DFT results

At the DFT (LDA) level, the (111) surface plane of CmPd3 (Pm-3m, cubic) (d_slab = 9.4 Å) (remark: not the ground state; doubtful: it includes the strain energy of another functional's geometry) shows a surface energy of 1.63 J/m2.
According to DFT-PBEsol, ordered Zr1.5Ti0.5TaGe2 (Amm2, orthorhombic) has a bulk modulus of 160 GPa.
At the DFT (r2SCAN) level, the (0001) surface plane of Mg6Rh2Pd (P-3m1, trigonal) (d_slab = 16.9 Å) shows a surface energy of 1.10 J/m2.
At the hybrid DFT (HSE06) level, In at the Zn position (site 1 of 2) in Mg8LaZn4 (I4/mmm, tetragonal) (1 out of 16) shows a substitution energy of -0.18 eV.
According to DFT-PBEsol, a neutral vacancy on the Pd sublattice (12-fold site) in Pd7AgSe2 (I4/mmm, tetragonal) (30-atom simulation cell) has a density of states within about 0.4 eV of the Fermi level of 0.621 states/eV per atom.
At the DFT (r2SCAN) level, a neutral vacancy on the S sublattice (next to 1 Fe and 3 Ni) in FeCoNi4S8 (I-4m2, tetragonal) (28-atom simulation cell) (remark: doubtful) shows a mean outward shift of the defect site's first shell of neighbours of -0.027 Å and a largest shift of a host atom of 0.146 Å.
According to MEAM (force field), Ti5V7 (P-3m1) has a shear modulus (Hill average) of 59.56 GPa, a Young's modulus (Hill average) of 157.3 GPa, an elastic constant C11 of 221.3 GPa, an elastic constant C12 of 103.4 GPa, an elastic constant C13 of 105.8 GPa and an elastic constant C33 of 247.8 GPa.
At the DFT (r2SCAN) level, a neutral vacancy on the B sublattice in Y2Pd6B (P4/mmm, tetragonal) (36-atom simulation cell) shows a density of states within about 0.4 eV of the Fermi level of 0.244 states/eV per atom.